crystal; system; method; remark; reaction barrier measured from the adsorbed reactant [eV]; reverse barrier referenced to the products adsorbed separately [eV]
step N2H4* → NH2NH* + H* on hfac-precovered Ir(111) (1.9 hfac/nm²); 1.61 nm² cell, hfac: hexafluoroacetylacetonate; RPBE//rev-vdW-DF2; the barrier may be too high, as the path starts above the reactants' lowest state; 0.91; 1.03